DFT results

LDA gives a free-standing 2D crystal of monoclinic Sn4S3Se (Pm) (1 layer) (remark: doubtful) an electron affinity of 3.72 eV. PET-MAD-S 1.6 (machine-learned potential) predicts that monoclinic TaHfSi4 (P2_1/m) has a cell volume per atom of 15.3 Å³/atom. PBE+D3(BJ) predicts that a free-standing 2D crystal of hexagonal NbSe2 (P6_3/mmc) (2 layers) has a cleavage energy E_cl of 0.65 J/m^2. PBEsol gives the (010) face of monoclinic B4N3P (Cm) (5.5 Å film) (remark: doubtful: the cells may differ in a second way, such as a distortion that only some of them made, so their differences needn't come from the stated change) a valence band maximum below the vacuum level of 5.73 eV. PBE+D3(BJ) predicts that a neutral S vacancy defect (Vac_S) in 1T-TiS2 (under +3% of biaxial strain in the (0001) plane, 27-atom cell, S-rich) has a defect formation enthalpy ΔH_f of 2.13 eV. WC gives CdZn5S3Se3 (P3m1) a computed largest gap near E_F of 0.832 eV and a computed E_gap (HOMO-LUMO) of 0.832 eV. revPBE gives a neutral Pd vacancy defect (Vac_Pd) in C11b Pd2Hf (under +2.4% of biaxial strain in the (001) plane, 27-atom cell, Pd-rich) (remark: doubtful: it includes the strain energy of another functional's geometry) a defect formation enthalpy ΔH_f of 2.07 eV. PBEsol gives monoclinic AlInCu2O4 (C2/m) a shortest nearest-neighbor distance of 1.835 Å. revPBE gives an As-on-Se substitution (As_Se) (next to 3 Bi) in a sheet of Bi3SbSe3Te3 (1 in 6) (remark: doubtful: the moment doesn't fit the electron count, so bands are partly filled on this k-mesh) a total spin moment per cell of 0.778 Bohr magnetons and a largest local magnetic moment (spin contribution) of 0.086 Bohr magnetons. PET-MAD-S 1.6 (machine-learned potential) predicts that a neutral Zn-on-Te antisite defect (Zn_Te) in trigonal Cd2ZnSe2Te (P3m1) (24-atom cell, from the pure elements) has a defect formation enthalpy ΔH_f of 3.65 eV. revPBE predicts that a Li-on-Zn substitution (Li_Zn) in tetragonal ZnMgO2 (P4/mmm) (under -1.5% of biaxial strain in the (001) plane, 1 in 8) has a substitution energy E_sub of -0.04 eV. PBE gives the (100) face of tetragonal FeLiAs (P4/nmm) (5.7 Å film) an E_vac − E_F of 4.01 eV.